DFT results

sigma-Ni2P2O7 by r2SCAN+U => shear modulus 73 GPa, Young's modulus E 186 GPa